Ga on Si's site next to Mg on Si's site in 4H-SiC in P63mc (4H polytype, charge 0, Cs symmetry, local vibrational mode: the highest of 3, mostly of atoms other than the defect's Mg, in a phonon gap) was studied in HSE06 at r2SCAN's lattice (remark: its lab check passed, but had no case like this), where its harmonic wavenumber equals 655 cm-1.

the homogeneous gas-phase protolytic reaction between Ta(CH3)3Cl2 and N2H4 producing Ta(NH2NH)(CH3)3Cl and HCl was studied in transition-state theory with Eckart tunneling on ωB97M-V//ωB97X-D3(BJ) (remark: this method missed its lab check on rates; one step's saddle wasn't found in DFT), where its log10 of the reaction probability per collision (100 °C, high-pressure limit) equals -5.7, its log10 of the reaction probability per collision (200 °C, high-pressure limit) equals -5.6, its log10 of the reaction probability per collision (300 °C, high-pressure limit) equals -5.6 and its log10 of the reaction probability per collision (400 °C, high-pressure limit) equals -5.5.